Calculated properties

crystal; case; method; remark; 0/-1 CTL with respect to the VBM of Ge [eV]
H_i in the interfacial region of HfO₂ on Ge(001); 0.2 Å into the amorphous HfO2 from interface 1, the upper (001) face of Ge against HfO2, bonded to 1 O at charge +1, bonded to 1 O at charge -1; DFT-r2SCAN; "one site in one model; a metastable level in HSE06; includes a wider rearrangement of the stack; the H stays a proton, with its electrons on the stack's own atoms; the same calculation in HSE06 missed its lab check"; 0.25